Q: What does r²SCAN give for La3NiC4 (C2/m) (remark: metallic, and in good metals electrons carry most of the heat)?
A: The bulk-to-shear modulus ratio is 3.24, the longitudinal acoustic velocity is 4.52 km s⁻¹, the vt is 2.11 km s⁻¹, the Debye sound velocity vD is 2.38 km s⁻¹, the Debye temperature is 274 K and the minimum lattice contribution to the thermal conductivity is 0.73 W/mK.

Task: estimate the r²SCAN result for SrCa2LaAu4 (R-3m).
Answer: mean net atomic charge of Sr from Bader analysis 1.35 e, mean net atomic charge of Ca from Bader analysis 1.39 e, mean net atomic charge of La from Bader analysis 1.51 e and mean net atomic charge of Au from Bader analysis -1.41 e